Simulation summary

trigonal CoPdAg2In (space group P3m1) by LDA -> net magnetic moment 0.35 μB/atom
hexagonal Fe3Cu3Sb2As (space group P-6) by PBEsol (remark: not the ground state) -> net magnetic moment 0.84 μB/atom